DFT results

Formula & Case & Functional & Result \\
\hline
gaseous NbF5(OMe2) & name: (dimethyl ether)pentafluoroniobium & ωB97X-D3(BJ) & Hirshfeld charge q(Nb) 1.03 e; min. signed Hirshfeld charge on one F atom -0.26 e; maximum Hirshfeld atomic charge q$_{max}$(F) -0.22 e; Hirshfeld partial charge on the dimethyl ether ligand 0.24 e \\
gaseous NbF4(OiPr) & name: tetrafluoro(isopropoxo)niobium & ωB97X-D3(BJ) & Hirshfeld charge q(Nb) 1.08 e; min. signed Hirshfeld charge on one F atom -0.28 e; maximum Hirshfeld atomic charge q$_{max}$(F) -0.26 e; sum of Hirshfeld atomic charges over the isopropoxido ligand -0.01 e \\